Ni-site Al in the Σ5 (310)/[001] symmetric tilt GB of NiAl with the CsCl structure (areal solute density 1.29 atoms/nm²) was studied in RPBE (remark: not checked against measurements), where its most-stable-site segregation energy, bulk NiAl same-site reference, negative when bound equals -0.88 eV.